First-principles data

| formula | symmetry | functional | result |
|---|---|---|---|
| KSbSe2 | P-1 | r2SCAN+rVV10 | magnetic moment 0.00 μB/atom |
| NbSeBr | R3m, No. 160 | HSE06 | theoretical band gap 1.16 eV |
| TlHgAuSe2 | P2/c, No. 13 | HSE06+D3 | theoretical band gap 0.61 eV |
| K2CrTe2 | C2/m, No. 12 | r2SCAN+rVV10 | volume 35.5 Å³/atom |